Calculated properties

HSE gives Be on B's site next to C on B's site in h-BN (P63/mmc) (at the measured lattice, charge 0, Cs symmetry) a d_min(C–N) at the defect of 1.322 Å. RPBE at r2SCAN's lattice gives N replacing O next to C replacing O in o-HfO2 (Pca21) (charge -1, at a 4-fold site of O, C1 symmetry) a C–N bond length at the defect of 1.608 Å.